Calculated properties

When corundum-type Mg<sub>4</sub>Ta<sub>2</sub>O<sub>9</sub> (space group P-3c1) (6 GPa) is calculated with TPSSh, the calculated band gap is 5.38 eV. When ZrNi<sub>4</sub>Zn<sub>2</sub>Ge (space group P4/mmm) is calculated with r2SCAN, the density of states within about 0.2 eV of the Fermi level is 0.544 states/eV per atom, the shear modulus (Hill average) is 48.49 GPa, the Young's modulus (Hill average) is 132.3 GPa, the elastic constant C11 is 260.8 GPa, the elastic constant C12 is 79.93 GPa and the elastic constant C13 is 151.4 GPa. When ZrV<sub>2</sub>CrC<sub>4</sub> (space group R3m) is calculated with MACE-MPA-0 (machine-learned potential), the elastic constant C44 is 191.0 GPa, the Poisson's ratio (Hill average) is 0.277, the longitudinal speed of sound in a polycrystal is 9.099 km/s, the transverse speed of sound in a polycrystal is 5.053 km/s and the elastic Debye temperature is 785.7 K. When C6H6In2F2O4 (space group P-1) is calculated with SevenNet-0+D3(BJ) (machine-learned potential), the formation energy is -0.71 eV/atom. We ran HSE06 on Ti<sub>2</sub>V<sub>3</sub>Fe (space group R-3m) and found that its density of states within about 0.2 eV of the Fermi level is 0.452 states/eV per atom, its shear modulus (Hill average) is 80.07 GPa, its Young's modulus (Hill average) is 211.3 GPa, its elastic constant C11 is 289.5 GPa, its elastic constant C12 is 138.7 GPa and its elastic constant C13 is 143.5 GPa. When RbMgAgTe<sub>2</sub> (space group I-4m2) is calculated with HSE06, the calculated band gap is 2.30 eV. We ran EAM (force field) on Ta<sub>4</sub>Mo<sub>3</sub> (space group R3m) and found that its elastic Debye temperature is 322.2 K. When SnGeC<sub>4</sub> (space group P3m1) is calculated with r2SCAN, the volume is 11.1 Å³/atom. We ran PBEsol on Pd<sub>3</sub>Pt<sub>2</sub>Ni<sub>3</sub> (space group R3m) (12 GPa) and found that its net magnetic moment is 0.43 μB/atom. When zirconium molybdate (space group C2/m) (+0.8% uniaxial strain parallel to [001]) is calculated with TASK, the hole mass (harmonic mean over directions) is 2.491 m_e. When Sr<sub>2</sub>Pb<sub>3</sub>O<sub>8</sub> (space group C2/m) is calculated with MACE-MPA-0 (machine-learned potential), the formation energy is -1.73 eV/atom. We ran LC-ωPBE on Sr<sub>3</sub>AsClBr<sub>2</sub> (space group P4/mmm) and found that its calculated smallest direct gap is 7.100 eV.